First-principles data

* gas-phase reaction AlHCl2 → AlCl + HCl: ωB97M-V//PBE0-D3(BJ) (remark: this method missed its lab check) reaction enthalpy at 298 K 204.3 kJ/mol
* amorphous Si3N4 with 4.3 NH2 and 4.3 NH per nm², tetraisopropoxohafnium adsorbed on a full inhibitor layer of acetylacetone (enol) (bound by Hacac + NH2* → C5H7O2* + NH3; 3.4 per nm²), 1.16 nm² cell: transition-state theory on r2SCAN+rVV10 (remark: not checked against measurements; crowded by its periodic images; one patch of a glass that a learned potential made; the slab has a lower form; with estimated vibrations) Arrhenius activation energy of molecular desorption (250 °C) 1.41 eV, log10 of the prefactor of molecular desorption in s⁻¹ (250 °C) 23.2, log10 of the rate constant of molecular desorption in s⁻¹ (150 °C) 6.3, log10 of the rate constant of molecular desorption in s⁻¹ (250 °C) 9.5, log10 of the rate constant of molecular desorption in s⁻¹ (350 °C) 11.7
* cubic copper (Cu) (space group #225), substitutional Mg-F pair (both on Cu sites), 108-site supercell, 4.25 Å apart, on lattice sites 4.37 Å apart, sharing 2 host neighbours: PBEsol on rescaled r2SCAN geometries (remark: the same calculation in r2SCAN missed its lab check on indium's pairs in Cu and Ag) binding energy (positive if they attract) 0.004 eV
* Na-Ga co-doped h-BN-like ZnO (25% Na, 25% Ga of cation sites), constrained to be planar, stress-free, one quasi-random Zn24Na12Ga12O48 cell: r2SCAN+rVV10 mean Bader charge of Zn 1.30 e, mean Bader charge of Na 0.85 e, mean Bader charge of Ga 1.93 e, mean Bader charge of O -1.34 e